| Compound | Symmetry | System | Functional | Remark | Computed widest gap near the Fermi level [eV] | Net spin moment of the cell [μB] |
|---|---|---|---|---|---|---|
| CaMn2As2 | P-3m1, #164 | Te replacing As, 1 in 12 | DFT-HSE06 | doubtful: the k-mesh, or the interpolation on it, may be too coarse | 0.861 | 0.500 |